DFT results

Crystal; Symmetry; System; Functional; Remark; Result; measured
cubic SrF2; Fm-3m; -; GGA-PBE; -; energy of formation -3.9 eV per atom; formation enthalpy = -1214 kJ/mol, or -4.194 eV/atom (298 K)
In3Ga3Se2STe3; -; 2D form; PET-OMAD-S (machine-learned potential); -; energy of formation -0.3 eV per atom; -
LiHg3; -; (0001) film, about 7 Å thick, with Zn for the outermost Hg; GGA-PBEsol; -; calculated band gap 0.0 eV; -
PdPt3; Pm-3m; -; GGA-PBE; -; "shear modulus (Hill average) 59.63 GPa; Young's modulus (Hill average) 164.7 GPa; highest zone-centre vibration of the computed cell 196.3 cm⁻¹; energy of mixing from Pd and Pt in the Fm-3m structure -26.03 meV/atom; Poisson's ratio (Hill average) 0.381; longitudinal speed of sound in a polycrystal 4.085 km/s"; -
delta-WN; P-6m2; (11-20) surface, 8.6 Å film; DFT-LDA; doubtful: it includes the strain energy of another functional's geometry; surface energy 2.3 J/m²; -
Ti2NbN3; Immm; (010) surface, 4.3 Å film; GGA-PBE; -; surface energy 1.2 J/m²; -
ordered AsSbSe0.5Te2.5; Pm, monoclinic; -; PBE+D3(BJ); -; energy of formation -0.1 eV per atom; -
ordered Hf0.25Zr0.75O2; Pmm2, orthorhombic; -; PBE0@PBE; -; "calculated widest gap near the Fermi level 6.876 eV; calculated gap between filled and empty levels 6.876 eV"; -
HfSbCl; P3m1, trigonal; 2D form, 2 ML; PBE+D3(BJ); -; cleavage energy 0.4 J/m²; -
Sr3P4(010) surface; Fdd2, orthorhombic; 8.6-Å-thick slab; optB88-vdW; doubtful: it includes the strain energy of another functional's geometry; surface energy 0.7 J/m²; -
Mg2AlNbO6; R3, rhombohedral; Ge at the Al position, on 1 of 4 sublattice sites; DFT-LDA; -; "net spin moment of the cell 1 μB; largest spin moment on one atom 0.183 μB"; -
In2NAs; P3m1; -; GGA-PBE; -; volume 22 Å³ per atom; -
ScCu3In2O6(010) surface; C2/m, monoclinic; 9.8-Å-thick slab; HSE; -; calculated smallest direct gap 1.781 eV; -
TiSSe; -; neutral vacancy on the Se sublattice in a sheet, supercell size: 36 atoms; DFT-LDA; doubtful; work function 5.5 eV; -
Mn2IrPt; C2/m, monoclinic; -; PET-OMat-S (machine-learned potential); "not the ground state; without LO-TO splitting"; top optical phonon 271 cm⁻¹; -
platinum diarsenide(11-20) surface; P-3m1, trigonal; 7.2-Å-thick slab; GGA-PBE; -; density of states within about 0.2 eV of the Fermi level 0.537 states/eV per atom; -
copper gallium oxide; R3m, rhombohedral; 2D form, 1-layer; rev-vdW-DF2; -; density of states within about 0.2 eV of the Fermi level 0.368 states/eV per atom; -
ordered Hf0.25Zr0.75N(100) surface; Imm2, orthorhombic; 7.9-Å-thick slab; r²SCAN; -; work function 3.9 eV; -
MnAu2(001) surface; I4/mmm, tetragonal; 17.2-Å-thick slab; GGA-PBE; -; calculated band gap 0.0 eV; -
ordered W0.5Mo0.5S2; Pmmn, orthorhombic; 2D form, 1-layer; PBE+D3(BJ); -; hole mass (harmonic mean over directions) 0.496 m_e; -
NbMoCr2N2(110) surface; P4mm, tetragonal; 4.2-Å-thick slab; GGA-PBE; doubtful; density of states within about 0.2 eV of the Fermi level 0.981 states/eV per atom; -
ordered Ga0.6Al0.4As; Cm, monoclinic; Bi at the As position (site 4 of 5), on 1 of 15 sublattice sites; GGA-PBE; -; "lattice constant a 7.101 Å; lattice constant b 4.101 Å; lattice constant c 16.89 Å; mean distance from the doped site to its 4 nearest neighbours 2.688 Å; change in volume per atom 2.224 %"; -
bismuth telluride; R-3m, rhombohedral; 2D form, 1-layer; PBE+D3(BJ); -; hole mass (harmonic mean over directions) 0.575 m_e; -
Sn5SeTe4; R-3m; (11-20) surface, 8.8 Å film; r²SCAN; -; electron affinity 3.9 eV; -
rocksalt lead selenide; Fm-3m, cubic; -; HSE; -; calculated smallest direct gap 0.844 eV; smallest direct gap = 0.29 eV (rocksalt, 300 K, direct)
nickel monosilicide; -; (001)-oriented film, approx. thickness 11 Å, Ti instead of the outermost Ni; GGA-PBEsol; -; work function 3.9 eV; -
RuPd3; Pm-3m, cubic; -; PET-OMAD-S (machine-learned potential); -; energy of formation 0.2 eV per atom; -
Ga2SbBi; R3m, rhombohedral; neutral vacancy on the Ga sublattice (next to 1 Bi and 3 Sb), supercell size: 28 atoms; r2SCAN+SOC; -; density of states within about 0.4 eV of the Fermi level 0.272 states/eV per atom; -
CsVBr3(11-20) surface; P63/mmc, hexagonal; 11.2-Å-thick slab; GGA-PBEsol; not the ground state; "mean distance to the nearest neighbour 2.777 Å; distance between the film's outermost nuclei 10.90 Å; shortest distance between two atoms 2.553 Å"; -
ordered Ge0.5Si0.5O2; I-4, tetragonal; Sb at the Ge position, on 1 of 5 sublattice sites; GGA-PBEsol; -; "net spin moment of the cell 1 μB; largest spin moment on one atom 0.230 μB"; -
CoNiSi4; Pmmn; -; GGA-PBEsol; -; volume 13 Å³ per atom; -
ordered W0.5Mo0.5SSe; P-6m2, hexagonal; neutral W-on-Se antisite, supercell size: 24 atoms; rev-vdW-DF2; -; "net spin moment of the cell 1.998 μB; largest spin moment on one atom 1.119 μB"; -